Calculations on a two-dimensional structure of ordered AlSe0.5S0.5 with DFT (PBEsol) yield a mean distance to the nearest neighbour of 2.364 Å, a height between the outermost atoms of 3.084 Å, a lattice constant a of 3.651 Å, a lattice constant b of 9.927 Å and a mean distance from the Al site to its 4 nearest neighbours of 2.439 Å. Calculations on monoclinic WNiO4 (-3.6% uniaxial strain along [001], other dimensions held) with r2SCAN meta-GGA yield a mean distance to the nearest neighbour of 1.864 Å, a shortest distance from O to its first shell of neighbours of 1.804 Å and a longest distance from O to its first shell of neighbours of 2.107 Å. With DFT-LDA, we obtain for PdAuSn8 (C222) (+3% uniaxial strain along [010], other dimensions held) a mean distance to the nearest neighbour of 2.792 Å, a shortest distance from Pd to its first shell of neighbours of 2.782 Å and a longest distance from Pd to its first shell of neighbours of 2.787 Å. Calculations on tetragonal ScBiPbTe4 (No. 119) (on the lattice of PbBiGaTe4) with r2SCAN meta-GGA yield a mean distance to the nearest neighbour of 2.992 Å and a mean distance from the Sc site to its 2 nearest neighbours of 2.906 Å. With DFT (PBE), we obtain for cubic ordered HgTe0.75Se0.25 (No. 215) (on the lattice of Cd4Te3Se) a mean distance to the nearest neighbour of 2.780 Å and a mean distance from the Hg site to its 4 nearest neighbours of 2.822 Å. With DFT (PBE), we obtain for cubic TiSrO3 (No. 221) (+1% biaxial strain in the (001) plane, other dimensions held) a mean distance to the nearest neighbour of 2.145 Å, a shortest distance from O to its first shell of neighbours of 1.971 Å and a longest distance from O to its first shell of neighbours of 1.990 Å. With DFT (PBEsol), we obtain for monoclinic ordered Na0.5Li0.5AlO2 (No. 12) (+3.6% shear strain between [001] and [010]) a mean distance to the nearest neighbour of 1.974 Å, a shortest distance from Al to its first shell of neighbours of 1.885 Å and a longest distance from Al to its first shell of neighbours of 1.986 Å. With DFT (PBEsol), we obtain for Al2Nb (P6/mmm) (on the lattice of Al2Mo) a mean distance to the nearest neighbour of 2.581 Å and a mean distance from the Nb site to its 14 nearest neighbours of 2.837 Å. With DFT (PBEsol), we obtain for cubic TaN (No. 225) (on the lattice of ZrN) a mean distance to the nearest neighbour of 2.277 Å and a mean distance from the Ta site to its 6 nearest neighbours of 2.277 Å. With r2SCAN+D3(BJ), we obtain for trigonal ZrWS3Se (No. 156) (on the lattice of WMoS3Se) a mean distance to the nearest neighbour of 2.463 Å and a mean distance from the Zr site to its 6 nearest neighbours of 2.488 Å. Calculations on L12 Pt3Cd (on the lattice of MnPt3) with DFT (PBE) yield a mean distance to the nearest neighbour of 2.776 Å and a mean distance from the Cd site to its 12 nearest neighbours of 2.776 Å. Calculations on Ga2Sb2PAs3 (Cm) (on the lattice of Ga2Al2PAs3) with DFT (PBEsol) yield a mean distance to the nearest neighbour of 2.548 Å and a mean distance from the Sb site to its 4 nearest neighbours of 2.759 Å. Calculations on tetragonal CoCu2SiS4 (No. 121) (+1.6% biaxial strain in the (001) plane, other dimensions held) with r2SCAN meta-GGA yield a mean distance to the nearest neighbour of 2.222 Å, a shortest distance from S to its first shell of neighbours of 2.169 Å and a longest distance from S to its first shell of neighbours of 2.334 Å. Calculations on a two-dimensional structure of Sc2ZnSe4 with DFT (PBEsol) yield a mean distance to the nearest neighbour of 2.531 Å, a height between the outermost atoms of 9.812 Å, a lattice constant a of 4.020 Å and a mean distance from the Zn site to its 6 nearest neighbours of 2.669 Å. With PBE+D3(BJ), we obtain for trigonal As2PCl (No. 156) (on the lattice of As2PBr) a mean distance to the nearest neighbour of 2.534 Å and a mean distance from the Cl site to its first shell of neighbours of 2.826 Å. With r2SCAN meta-GGA, we obtain for orthorhombic AlLuO3 (No. 74) (+4.5% shear strain between [100] and [010]) a mean distance to the nearest neighbour of 1.940 Å, a shortest distance from O to its first shell of neighbours of 1.866 Å and a longest distance from O to its first shell of neighbours of 1.918 Å. Calculations on a two-dimensional structure of PbO (+2% uniaxial strain along a shortest lattice vector, other dimensions held) with DFT (PBEsol) yield a mean distance to the nearest neighbour of 2.225 Å, a height between the outermost atoms of 2.686 Å, a shortest distance from O to its first shell of neighbours of 2.225 Å and a longest distance from O to its first shell of neighbours of 2.498 Å. Calculations on Ag3Cu2NiPb2 (Amm2) (on the lattice of Ag3Cu2NiSn2) with DFT (PBEsol) yield a mean distance to the nearest neighbour of 2.673 Å and a mean distance from the Pb site to its 12 nearest neighbours of 2.860 Å. Calculations on monoclinic MoSnW2Se4Te4 (No. 8) (+2% biaxial strain in the (100) plane, other dimensions held) with rev-vdW-DF2 yield a mean distance to the nearest neighbour of 2.666 Å, a shortest distance from Mo to its first shell of neighbours of 2.591 Å and a longest distance from Mo to its first shell of neighbours of 3.060 Å. With DFT (PBE), we obtain for Sn2PbSi (P3m1) (on the lattice of Sn2GeSi) a mean distance to the nearest neighbour of 2.592 Å and a mean distance from the Pb site to its 4 nearest neighbours of 2.756 Å. Calculations on Ag2InSn (P3m1) (+1.6% biaxial strain in the (0001) plane, other dimensions held) with DFT (PBEsol) yield a mean distance to the nearest neighbour of 2.957 Å, a shortest distance from Sn to its first shell of neighbours of 2.990 Å and a longest distance from Sn to its first shell of neighbours of 3.529 Å. Calculations on trigonal ordered ReS1.5Se0.5 (No. 156) (on the lattice of W2S3Se) with rev-vdW-DF2 yield a mean distance to the nearest neighbour of 2.426 Å and a mean distance from the Re site to its 6 nearest neighbours of 2.446 Å. Calculations on Hg3Zn5Se8 (P3m1) (on the lattice of Hg3Zn5S8) with DFT (PBE) yield a mean distance to the nearest neighbour of 2.404 Å and a mean distance from the Se site to its 4 nearest neighbours of 2.454 Å. With r2SCAN meta-GGA, we obtain for monoclinic InBN2 (No. 8) (+3% uniaxial strain along [010], other dimensions held) a mean distance to the nearest neighbour of 1.661 Å, a shortest distance from N to its first shell of neighbours of 1.471 Å and a longest distance from N to its first shell of neighbours of 1.572 Å.